Calculations on a neutral C vacancy (site 3 of 6) in Ta4NbV3C8 (Pmm2) (32-atom cell, from the pure elements) with PET-MAD-S 1.6 (machine-learned potential) yield a defect formation enthalpy ΔHf of 0.5 eV.

Calculations on a neutral sulfur self-interstitial in trigonal Hf2Zr2S5Se3 (P3m1) (pure-element reservoirs, 36-atom supercell) with r²SCAN+D3(BJ) yield a defect formation enthalpy ΔHf of 1.1 eV.

With DFT-r2SCAN, we obtain for a neutral nickel self-interstitial in rhombohedral Sc4RhNi2 (R-3m) (pure-element reservoirs, 28-atom supercell) a defect formation enthalpy ΔHf of -1.0 eV.

Calculations on a neutral vacancy on the lanthanum sublattice (site 2 of 3) in monoclinic La3LuO6 (Pm) (pure-element reservoirs, 30-atom supercell) with DFT-PBEsol yield a defect formation enthalpy ΔHf of 12.0 eV.

With DFT-PBEsol, we obtain for a neutral iron-on-selenium antisite defect in rhombohedral Rb2FeSe2O6 (R-3m) (pure-element reservoirs, 44-atom supercell) a defect formation enthalpy ΔHf of -0.5 eV.

With DFT-PBEsol, we obtain for a neutral Pt vacancy (site 1 of 5) in Pt5Ni3Si8 (Pm) (32-atom cell, from the pure elements) a defect formation enthalpy ΔHf of 2.0 eV.

With MACE-MPA-0+D3(BJ) (machine-learned potential), we obtain for a neutral La-on-Al antisite (site 2 of 2) in LaBiAl2O6 (R3) (40-atom cell, from the pure elements) a defect formation enthalpy ΔHf of 3.3 eV.

With DFT-r2SCAN, we obtain for a neutral gallium-on-indium antisite defect (site 1 of 5) in monoclinic In5Ga2PSb6 (Cm) (pure-element reservoirs, 42-atom supercell) a defect formation enthalpy ΔHf of 0.0 eV.